First-principles data

r2SCAN+rVV10 run on GdIn₁₃Se₂₁ (R3) finished: modulus of rigidity = 15 GPa, elastic modulus (E) = 39 GPa
r2SCAN+rVV10 run on K₂Sn₂O₃ (Pmna) finished: E_form = -1.63 eV atom⁻¹
r2SCAN+rVV10 run on K₄YSb₃Te₈ (P4₃32) finished: bulk modulus B_0 = 33 GPa
r2SCAN run on V₁₆Cd₈C₁₁ (R3̄m) finished: E_form = -0.45 eV atom⁻¹